Simulation summary

DD-r²SCANH gives Cr$_2$AlGaS$_6$ (Cm) a calculated bandgap energy of 2.12 eV. PBEsol predicts that ordered Ge$_{0.25}$Si$_{0.75}$ (P$\bar{4}$m2) (remark: doubtful: two programs disagree under PBEsol) has a κ$_{ph}$ ∥ c at 300 K of 64.75 W/(m K). Measurements on Ge0.25Si0.75 (alloy, amorphous) find a thermal conductivity of 0.76 W/(m K) (298 K, sputtered film, out-of-plane). r²SCAN predicts that Pt$_2$Cu$_5$Ni (I4/mmm) has a formation energy per atom of -0.11 eV atom⁻¹. PBEsol gives InAl$_2$NSb$_2$ (Cm) a formation energy per atom of -0.22 eV atom⁻¹. AM05 gives ZrVB4 (P6/mmm) (on the lattice of TaVB4) a calculated bandgap energy of 0.00 eV. PBEsol gives Pd$_2$InGaSn$_2$ (P$\bar{4}$m2) a V/N of 20.8 Å3/atom. RPA@r²SCAN predicts that CdFe$_2$SiP (I4mm) has a formation energy per atom of -0.15 eV atom⁻¹. PET-OMAD-S (machine-learned potential) predicts that MgZrO$_3$ (R32) has an average κ$_L$ at 300 K of 8.199 W/(m K), a κ$_L$ perpendicular to c at 300 K of 6.812 W/(m K), a κ$_{ph}$ ∥ c at 300 K of 10.97 W/(m K) and an average lattice thermal conductivity of the isotopically pure crystal at 300 K of 8.281 W/(m K).